monoclinic ZrO₂, N dopant on an O site (NO), O site with CN = 3, net defect charge -1 e by HSE => minimum nitrogen–zirconium separation r_min 2.01 Å, N–Zr stretching force constant for the nearest Zr atom 9.5 eV/Å², d(N–Zr) for the 2nd closest Zr atom 2.01 Å, radial N–Zr force constant kr (2nd closest neighbouring Zr atom) 10.9 eV/Å², 3rd shortest N–Zr interatomic distance 2.10 Å, N–Zr bond-stretching force constant k (3rd closest Zr atom) 6.2 eV/Å²